According to PET-OMat-S (machine-learned potential), N2Sc3Y (P6_3/mmc) has a V/N of 16.9 Å3/atom.